Computed values

optB88-vdW//rev-vdW-DF2 predicts that the decomposition of surface-bound MoO₂Cl₂ to surface-bound MoOCl₂ and O on Mo(110) with 5.3 coadsorbed Cl atoms per nm² (in-plane cell area 1.12 nm²) (remark: the same calculation in rev-vdW-DF2 missed its lab check on clean surfaces' barriers; the layer rearranges into a higher form than its reference, and a lower one may exist; an adsorbed state may be short-lived; it may split as it lands) has an activation barrier from the adsorbed reactant of 0.25 eV.